W<sub>3</sub>MoS<sub>7</sub>O (Pm); r²SCAN+D3(BJ); theoretical density 7.093 g/cm^3; average nearest-neighbour interatomic distance 2.317 angstrom; unit-cell edge length a 5.392 angstrom; lattice parameter b 3.120 angstrom; cell length c 12.36 angstrom; lattice angle β of the conventional cell 90.41 degrees
Mg<sub>2</sub>Cd<sub>2</sub>Zn<sub>2</sub>SO<sub>5</sub> (C2); GGA-PBEsol (remark: doubtful); ε(0) 10.1
Sc<sub>2</sub>NiGa<sub>3</sub> (P3m1); GGA-PBEsol; bulk modulus B<sub>0</sub> 97 GPa
K<sub>3</sub>LuBr<sub>6</sub> (C2/m); r2SCAN meta-GGA; volume 36.7 Å³/atom
YO2 (C2/m); GGA-PBEsol (remark: without LO-TO splitting); top zone-centre optical mode 887 cm⁻¹
cubic double perovskite strontium aluminum tantalate, +2.4% uniaxial strain along [001], other dimensions held; ωB97X; calculated band-gap energy 10.30 eV
Ti<sub>4</sub>VMo<sub>3</sub>C<sub>4</sub> (R3m); PET-MAD-S 1.6 (machine-learned potential) (remark: doubtful: the cell is unstable against strain in DFT); C<sub>44</sub> 58.45 GPa; Poisson's ratio (Hill) 0.327; longitudinal sound speed in the polycrystalline material 6.817 km s⁻¹; transverse acoustic velocity v<sub>T</sub> in polycrystalline form 3.458 km s⁻¹; elastic-constant Debye temperature T<sub>D</sub> 498.4 K
Zr<sub>2</sub>Pt<sub>2</sub>GaSb (I-42d); AM05; hole conductivity effective mass (directional harmonic mean) 0.644 m₀
K2NiF4-type dicalcium silicate (I4/mmm), +1.6% uniaxial strain along [110]; B3PW91; calculated band-gap energy 6.44 eV
CsAgAsCl<sub>6</sub> (C2); r2SCAN meta-GGA (remark: without LO-TO splitting); top zone-centre optical mode 301 cm⁻¹
Cd<sub>3</sub>Zn<sub>3</sub>S<sub>2</sub>Se<sub>4</sub> (P3m1), -0.8% uniaxial strain along [1-100]; GGA-PBEsol; volume 24.0 Å³/atom
Mo<sub>2</sub>WAl<sub>9</sub> (Fmmm); r2SCAN meta-GGA; frequency of the lowest Γ-point optical mode (negative values denote imaginary frequencies) -69.29 cm⁻¹